beryllium manganese protactinium oxide (BeMnPaO5) (C2/c) by r2SCAN+U => magnetization M 0.50 μB/atom
CaIrAsO6 (P-31c) by r2SCAN meta-GGA => electron effective mass m* 9.30 m₀
intermetallic Sr8Ag2Al (Cm) by r2SCAN meta-GGA => mean atoms-in-molecules (AIM) charge on Sr 0.94 e, mean atoms-in-molecules (AIM) charge on Ag -2.41 e, mean atoms-in-molecules (AIM) charge on Al -2.69 e
sodium strontium osmium oxide (Na2SrOsO6) (P21/c) by r2SCAN meta-GGA => avg. Bader vol. (Na) 8.5 Å3, avg. Bader vol. (Sr) 17.0 Å3, avg. Bader vol. (Os) 8.8 Å3, avg. Bader vol. (O) 15.3 Å3
lithium yttrium sulfide (LiYS2) (R-3m) by r2SCAN with spin–orbit coupling => spin splitting of the valence band 0.00 meV, linear spin-splitting coefficient for holes 0.00 eV Å, conduction-band spin splitting 0.00 meV, spin-splitting coefficient α for conduction electrons 0.00 eV Å
sodium erbium thulium selenide (Na4Er3TmSe8) (R-3m) by r2SCAN+rVV10 => heat of formation -1.99 eV atom⁻¹
FeRhTeO6 (P42nm) by r2SCAN+U => electron occupation of the 3d subshell per iron atom 5.6, normalized first moment of the occupied Fe 3d projected density of states about the VBM -6.73 eV, electron occupation of the 4d subshell per rhodium atom 7.2, normalized first moment of the occupied Rh 4d projected density of states about the VBM -2.36 eV, electron occupation of the 5s subshell per tellurium atom 0.8, normalized first moment of the occupied Te 5s projected density of states about the VBM -11.09 eV
CsPbFe2Cl8 (P-1) by r2SCAN+U+rVV10 => magnetic moment on the iron atom 3.71 μB